DFT results

With PBEsol+U, we obtain for CuAg3Nb4O12 in P1 (remark: doubtful: it includes the strain energy of another functional's geometry) an enthalpy of mixing ΔH_mix from the P21/c end members CuNbO3 and AgNbO3 of 10.62 meV atom⁻¹.